compound	symmetry	method	bulk modulus [GPa]
Mg4SnGeO8	F-43m, #216	HSE06	165